Q: What does HISS give for the (Al_Si + F_i) complex in 4H-SiC (at the h site of Si, total magnetic moment 1 μ_B for q = -1 and 0 μ_B for q = -2) (remark: one charge is never the lowest (negative U); the pair isn't bound at some charges; such values missed their lab check)?
A: The Franck–Condon energy EFC in final charge state -1, from the ground-state geometry of initial charge state -2 is 0.85 eV, the Huang–Rhys factor in charge state -1, starting from the geometry of charge state -2 is 22, the effective vibrational quantum ħΩ at charge -1 along the generalized coordinate Q between charge states -1 and -2 is 37 meV, the Franck–Condon energy EFC in final charge state -2, from the ground-state geometry of initial charge state -1 is 1.33 eV, the Huang–Rhys factor in charge state -2, starting from the geometry of charge state -1 is 22 and the effective vibrational quantum ħΩ at charge -2 along the generalized coordinate Q between charge states -1 and -2 is 59 meV.

Task: estimate the DFT (r2SCAN) result for a Ni_i center in baddeleyite-type HfO2 (net magnetization 1 μB (q = +3), 0 μB (q = +2)) (remark: from an extrapolated curve; such values missed their lab check).
Answer: Franck–Condon energy EFC in final charge state +3, from the ground-state geometry of initial charge state +2 0.74 eV and Huang–Rhys factor in charge state +3, starting from the geometry of charge state +2 23